GaBNAs (space group P-6m2), +1% biaxial strain in the (0001) plane / B3PW91 / theoretical band gap 0.88 eV
LaGe2TaO8 (space group I-4m2) / PBEsol / theoretical band gap 3.00 eV
rhombohedral Ba2PdSe (barium palladium selenide) (space group R-3m) / mTASK / theoretical band gap 2.02 eV
trigonal PbSi7 (lead silicide) (space group P3m1) / r2SCAN / theoretical band gap 0.00 eV
rhombohedral K3AuS2 (potassium gold sulfide) (space group R-3c) / DSH / theoretical band gap 4.79 eV
ferroelectric LiNbO3 (space group R3c), -1% biaxial strain in the (0001) plane / HSE06 / theoretical band gap 5.04 eV [experiment: unstrained LiNbO3 (R3c): optical gap 3.79 eV]
GaAlBP3 (space group P3m1) / evGW0@r2SCAN / theoretical band gap 1.86 eV
orthorhombic Sc5In3N8 (scandium indium nitride) (space group Pmmm) / HSE06 / theoretical band gap 1.84 eV
tetragonal HfTiCu intermetallic (space group P4/mmm) / HSE06 / theoretical band gap 0.00 eV
YTlSnI6 (space group P312) / HSE06 / theoretical band gap 3.45 eV
AgTeO (space group P1), -2% biaxial strain in the (001) plane / r2SCAN-L / theoretical band gap 1.04 eV
orthorhombic PbTi2O5 (lead titanium oxide) (space group Pmmn), external pressure of 3 GPa / evGW0@PBEsol / theoretical band gap 4.44 eV